Simulation summary

When [WO2(C4H3O5)(OH)]2− in water (distorted octahedral, singlet, ligand bound by 1 alcohol O and 2 carboxyl O; ligand, in any protonation state: L-malate) is calculated with ωB97M-V/SMD//B3LYP-D4 with no outer waters, the Wiberg bond order from W to the ligand's alcohol O is 0.71, the Wiberg bond order from W to the ligand's carboxyl O is 0.28, the lowest Wiberg bond order from W to oxo is 1.56, the highest Wiberg bond order from W to oxo is 1.59 and the Wiberg bond order from W to hydroxide is 0.76.